Calculated properties

amorphous InGaZnO$_4$ generated with a cooling rate of 3 K/ps, O atom (bonded to 1 In, 1 Ga and 1 Zn at 1.87 to 2.06 Å), melt-quench model no. 3, without defects
functional: r²SCAN with semicore states
remark: such values missed their lab check; a learned potential made the glass
¹⁷O C_Q: 4.36 MHz

(101)-oriented alpha-cristobalite SiO$_2$ with a silanol number of 4.9 OH/nm2 (all single silanols), reaction O-H* + NbF5 → O-NbF4* + HF (first ligand exchange), lateral cell size 1.63 nm²
functional: HSE06-D3(BJ)//r²SCAN+rVV10 with a ωB97M-V cluster correction
remark: r2SCAN+rVV10 missed its lab check on barriers
activation energy from the adsorbed state: 0.70 eV
transition state energy E$_{TS}$ referenced to the non-interacting reactants: -0.58 eV
transition-state energy relative to the adsorbed products: 0.53 eV
overall E$_a$ (max. rise from any state to a later state, incl. desorption): 1.11 eV